Calculated properties

* intermetallic Co2Al(11-20) surface (P-3m1), film 4.0 angstroms in thickness: PBEsol electronic density of states near the Fermi level (within about 0.2 eV) 1.334 states/eV per atom, spin polarization P close to the Fermi level -47.84 %, maximum local spin moment 1.429 μB
* B2NAs (Cm): PBE electronic density of states near the Fermi level (within about 0.2 eV) 0.203 states/eV per atom, avg. Fermi velocity v_F 4.962 10⁵ m/s
* Ni3Fe, (111) film, about 10 Å thick: LDA (VWN) electronic density of states near the Fermi level (within about 0.2 eV) 0.927 states/eV per atom, spin polarization P close to the Fermi level -60.22 %, maximum local spin moment 2.909 μB
* tantalum tungsten sulfide TaWS4 (Cm), 2D form, 2-layer: optB86b-vdW electronic density of states near the Fermi level (within about 0.2 eV) 0.449 states/eV per atom
* barium lead hydride BaPbH6 (R-3m): WC (remark: doubtful) electronic density of states near the Fermi level (within about 0.2 eV) 0.032 states/eV per atom
* titanium diantimonide, thin (101)-oriented layer, thickness ~11 Å, Pb replacing the outermost Sb atoms: LDA electronic density of states near the Fermi level (within about 0.2 eV) 0.670 states/eV per atom
* D022-TiGa3 (I4/mmm), (100) surface, 9.5 Å film: PBEsol electronic density of states near the Fermi level (within about 0.2 eV) 0.735 states/eV per atom
* tantalum digermanide(0001) surface (P6222), film 11.2 angstroms in thickness: r2SCAN (remark: doubtful: the cell's symmetry or starting geometry may have kept it from a lower structure) electronic density of states near the Fermi level (within about 0.2 eV) 0.646 states/eV per atom
* barium monosilicide(100) surface (Cmcm), film 7.6 angstroms in thickness: PBE+D3 electronic density of states near the Fermi level (within about 0.2 eV) 0.875 states/eV per atom
* ordered LiMg0.5Cd0.5(110) surface (Fm-3m), film 7.1 angstroms in thickness: PBE (remark: doubtful) electronic density of states near the Fermi level (within about 0.2 eV) 0.475 states/eV per atom
* intermetallic TiCu(100) surface (Pnma), film 7.8 angstroms in thickness: r2SCAN electronic density of states near the Fermi level (within about 0.2 eV) 1.327 states/eV per atom
* tantalum nitride, thin (10-10)-oriented layer, thickness ~8 Å, Hf replacing the outermost Ta atoms: PBE electronic density of states near the Fermi level (within about 0.2 eV) 0.342 states/eV per atom
* NiAs-type vanadium phosphide(10-10) surface, film 5.4 angstroms in thickness: PBE electronic density of states near the Fermi level (within about 0.2 eV) 1.001 states/eV per atom
* ordered Si0.5Sn0.25Ge0.25(110) surface (P4/mmm), film 8.2 angstroms in thickness: PBEsol (remark: doubtful) electronic density of states near the Fermi level (within about 0.2 eV) 0.525 states/eV per atom
* FeB-type TiSi (Pnma): PBE+D2 electronic density of states near the Fermi level (within about 0.2 eV) 0.298 states/eV per atom
* 2H-silver(11-20) surface, film 8.6 angstroms in thickness: PBEsol electronic density of states near the Fermi level (within about 0.2 eV) 0.269 states/eV per atom
* MnP-type NiSi (Pnma): PBE electronic density of states near the Fermi level (within about 0.2 eV) 0.293 states/eV per atom
* cobalt nickel boride CoNiB (Ima2): vdW-DF2 electronic density of states near the Fermi level (within about 0.2 eV) 1.031 states/eV per atom, spin polarization P close to the Fermi level -36.13 %, maximum local spin moment 0.378 μB
* TiGeSi (C2/c): PBE electronic density of states near the Fermi level (within about 0.2 eV) 0.359 states/eV per atom
* Ta3Ge4Si2(001) surface (C2), film 20.0 angstroms in thickness: optB86b-vdW electronic density of states near the Fermi level (within about 0.2 eV) 0.548 states/eV per atom
* B2 MgAu: PBE+D3(BJ) electronic density of states near the Fermi level (within about 0.2 eV) 0.281 states/eV per atom, avg. Fermi velocity v_F 13.37 10⁵ m/s
* GaSbTe3 (R3m), 2D form, 3-layer: r2SCAN (remark: doubtful) electronic density of states near the Fermi level (within about 0.2 eV) 0.285 states/eV per atom
* NbAs2 (I4/mmm), (110) surface, 7.2 Å film: r2SCAN electronic density of states near the Fermi level (within about 0.2 eV) 0.532 states/eV per atom
* ZrPtSi2 (Pmn21): PW91 electronic density of states near the Fermi level (within about 0.2 eV) 0.274 states/eV per atom
* intermetallic Ni2Cu3 (C2/m): r2SCAN (remark: doubtful) electronic density of states near the Fermi level (within about 0.2 eV) 0.712 states/eV per atom
* ordered Cd0.5Zn0.5(11-20) surface (P-6m2), film 8.7 angstroms in thickness: revPBE electronic density of states near the Fermi level (within about 0.2 eV) 0.396 states/eV per atom
* TiMo, (010) film, about 12 Å thick ({110} on the underlying cubic axes), with Ta for the outermost Ti: PBE electronic density of states near the Fermi level (within about 0.2 eV) 1.126 states/eV per atom
* ordered Ta0.5Nb0.5Ru(110) surface (P4/mmm), film 4.3 angstroms in thickness: PBE electronic density of states near the Fermi level (within about 0.2 eV) 1.179 states/eV per atom
* intermetallic CoAg(110) surface (P4/nmm), film 3.9 angstroms in thickness: PBEsol electronic density of states near the Fermi level (within about 0.2 eV) 0.906 states/eV per atom, spin polarization P close to the Fermi level -71.06 %, maximum local spin moment 1.871 μB
* hafnium titanium molybdenum carbide Hf2TiMoC4 (C2/m), (010)-oriented surface, film 7.9 angstroms in thickness: PBE electronic density of states near the Fermi level (within about 0.2 eV) 0.327 states/eV per atom
* Si2CGe(11-20) surface (R3m), film 10.0 angstroms in thickness: LDA electronic density of states near the Fermi level (within about 0.2 eV) 0.316 states/eV per atom
* intermetallic Li2Zn (R3m): PBEsol electronic density of states near the Fermi level (within about 0.2 eV) 0.386 states/eV per atom, avg. Fermi velocity v_F 8.679 10⁵ m/s